Computed values

1. Li5BiMgSn5O16 in C2221, (110) surface, on: anion: DFT-r2SCAN H adsorption energy at an anion site -1.67 eV
2. CuBaSi$_2$O$_6$(001) in I4/mmm, #139, on: anion: DFT-r2SCAN H adsorption energy at an anion site -0.04 eV
3. Nb$_6$In$_5$MgO$_{24}$(2$\bar{1}$1) in P$\bar{1}$, #2, on: anion: DFT-r2SCAN H adsorption energy at an anion site -2.91 eV
4. Sr5V3O13 in P-3, (0001) surface: r2SCAN+U H adsorption energy at an anion site 0.44 eV